Simulation summary

PBEsol predicts that SnPbSi [Imm2] has a DOS near EF (about ±0.2 eV) of 0.206 states/eV per atom. r2SCAN gives cubic NbTi2 [Fd-3m, no. 227] (fixed NbV2 cell) a DOS near EF (about ±0.2 eV) of 1.798 states/eV per atom, a direction-averaged Drude plasma frequency of 3.495 eV and a (ρλ)_avg over directions of 9.052 10⁻¹⁶ Ω m². AM05 gives TaNb2VN4 [P3m1] a DOS near EF (about ±0.2 eV) of 0.135 states/eV per atom. WC gives tetragonal Ti5Ni3 [P4/mmm, no. 123] a DOS near EF (about ±0.2 eV) of 1.082 states/eV per atom. r2SCAN gives tetragonal TiTa2Mn [P4/mmm, no. 123] a DOS near EF (about ±0.2 eV) of 0.908 states/eV per atom and an average band velocity magnitude at EF of 4.098 10⁵ m/s. AM05 predicts that monoclinic ordered Sn0.375Si0.125Ge0.5 [Cm, no. 8] (under uniaxial strain of +1.5% in the [001] direction) has a DOS near EF (about ±0.2 eV) of 0.104 states/eV per atom. rev-vdW-DF2 gives cubic ZrCuPdAl [F-43m, no. 216] (fixed ZrIrPdAl cell) a DOS near EF (about ±0.2 eV) of 0.415 states/eV per atom and an average band velocity magnitude at EF of 4.447 10⁵ m/s. HSE06 predicts that TiTaNb6 [Amm2] has a DOS near EF (about ±0.2 eV) of 1.062 states/eV per atom.